Simulation summary

Within SevenNet-0 (machine-learned potential), InHfY₂N (P4/mmm, no. 123) is found to have an elastic constant C44 of 32.78 GPa, a Poisson's ratio (Hill average) of 0.311, a longitudinal speed of sound in a polycrystal of 4.298 km/s, a transverse speed of sound in a polycrystal of 2.250 km/s and an elastic Debye temperature of 272.0 K.